DFT results

| Crystal | System | Method | Remark | Binding energy (positive if bound) relative to interstitial H 5.1 Å into the GaN (Fermi level at the VBM of GaN) [eV] | Binding energy (positive if bound) relative to interstitial H 5.1 Å into the GaN (Fermi level at mid-gap of GaN) [eV] | Binding energy (positive if bound) relative to interstitial H 5.1 Å into the GaN (Fermi level at the CBM of GaN) [eV] |
|---|---|---|---|---|---|---|
| F on N's site with added H near the interface of Al2O3 on GaN(0001) | 6.2 Å inside GaN from interface 1, Al2O3/GaN on the (0001) Ga face | HSE06 | one site in one model; not checked against measurements | -0.61 | -0.08 | 1.27 |